BEEF-vdW on rescaled rev-vdW-DF2 geometries predicts that inward diffusion of N at the Al-terminated RuAl(100) surface (the most weakly bound atom of an adsorbed layer of 5.6 N atoms/nm² (4 per cell), with the others left on the surface, from its most stable site up to 2.15 Å deep to that 2.15 to 4.3 Å deep) (remark: not checked against measurements; metastable, as a structure with another adatom moved lies lower; a lower minimum on the outer side makes the barrier from there higher; not the effective barrier, as the route passes a lower minimum that would trap the atom) has an energy of the saddle point relative to the starting site, without zero-point energy of 1.44 eV.